| compound | symmetry | system | functional | remark | result |
|---|---|---|---|---|---|
| Au9CuIn2 | P4/mmm | Co substituting for Au (site 4 of 4), 1 in 18 | SOGGA11 | - | density of states within about 0.4 eV of the Fermi level 0.430 states/eV per atom; spin polarisation near the Fermi level -24.76 %; largest spin moment on one atom 1.465 μB |
| Mg5CuZn4 | P4/mmm | - | r²SCAN | - | density of states within about 0.4 eV of the Fermi level 0.269 states/eV per atom |
| NbMo<sub>3</sub>S<sub>3</sub>Se<sub>5</sub> | #8 | Bi-on-S substitution (Bi<sub>S</sub>) (next to 2 Mo and 1 Nb), 1 out of 6 | optB88-vdW | doubtful: the average over energy may be far from the value at the Fermi level itself, and can even change the other way | density of states within about 0.4 eV of the Fermi level 0.286 states/eV per atom |
| BaAuCu | #187 | Zn-on-Au substitution (Zn<sub>Au</sub>), 1 out of 8 | HSE | doubtful | density of states within about 0.4 eV of the Fermi level 0.362 states/eV per atom |